CsGaSe₂ (C2/c, No. 15), at p = 0.5 GPa by r²SCAN -> volume 33.8 Å³/atom
AuGeP (R3m, No. 160) by BEEF-vdW (remark: without LO-TO splitting) -> highest zone-center phonon frequency 429 cm-1